{"formula": "Ru (0001), bare", "case": "reaction TiCl4 → TiCl3* + Cl* at a full inhibitor layer of acetic acid (bound by AcOH → C2H3O2* + ½ H2; 7.6 per nm²), lateral cell area: 1.57 nm²", "xc": "r2SCAN+rVV10", "remark": "the inhibitors move aside, over an unknown barrier", "QTAIM charge of the reacting Ru atom at the transition state [e]": 0.15, "QTAIM charge of the reacting Ti atom at the transition state [e]": 2.04, "QTAIM charge of the reacting Cl atom at the transition state [e]": -0.58}